Calculated properties

BiIn$_8$Ga$_{16}$Al$_7$O$_{48}$ [C2] | HSEsol | net magnetic moment μ 0.00 μB/atom
Zn$_2$P$_2$S$_6$ [C2/m] | HSE06+D3 | ΔH$_f$ -0.53 eV/atom